First-principles data

Calculations on substitutional N on the B site in CrB-type niobium monoboride (1 in every 14 substituted) with DFT-PBEsol yield a ΔE$_{sub}$ of 1.7 eV.

Calculations on substitutional Mn on the Ti site in TiW in #65 (1 in every 16 substituted) with DFT (r2SCAN) (remark: doubtful: it includes the strain energy of another functional's geometry) yield a ΔE$_{sub}$ of 0.0 eV.

Calculations on substitutional Mn on the Fe site in FeCoB in #69 (1 in every 12 substituted) with PET-OMat-S (machine-learned potential) yield a ΔE$_{sub}$ of 0.0 eV.

Calculations on substitutional Sn on the Ga site in GaNO$_4$ in #82 (1 in every 4 substituted) with SevenNet-l3i5 (machine-learned potential) yield a ΔE$_{sub}$ of 0.8 eV.

Calculations on substitutional P on the S site (next to 3 Mg and 1 Zn) in Mg$_2$CdZnS$_4$ in #160 (1 in every 16 substituted) with PET-OMat-S (machine-learned potential) yield a ΔE$_{sub}$ of 2.9 eV.

Calculations on substitutional Bi on the Si site (next to 4 Pd, 2 Pt and 2 Si) in PtPdSi$_2$ in #26 (1 in every 16 substituted) with MACE-MPA-0 (machine-learned potential) yield a ΔE$_{sub}$ of 1.7 eV.

Calculations on substitutional Rb on the K site in perovskite potassium magnesium fluoride (1 in every 7 substituted) with DFT-PBE yield a ΔE$_{sub}$ of 0.2 eV.

With DFT (LDA), we obtain for substitutional Sb on the Ge site in rhombohedral cesium germanium bromide (1 in every 7 substituted) (remark: doubtful: it includes the strain energy of another functional's geometry) a ΔE$_{sub}$ of 1.2 eV.